First-principles data

trigonal Cr2PdTe6 [#162], at 2 GPa | PBEsol | lattice parameter along the a axis: 6.603 Å | c: 5.580 Å | ρ_calc: 7.691 g/cm3 | mean NN distance: 2.642 Å